Computed values

crystal & space group & case & theory & cell volume per atom [Å3/atom] \\
\hline
tetragonal Au2CoNi2 & #107 & - & MACE-MPA-0 (machine-learned potential) & 13.9 \\
orthorhombic AlFePRu & #25 & m/n superlattice, m = 2, n = 2 & PBEsol & 12.9 \\
tetragonal CPt3Sr & #99 & - & r2SCAN & 16.3 \\
monoclinic AlGa & #12 & m/n superlattice, m = 2, n = 2 & r2SCAN & 17.6 \\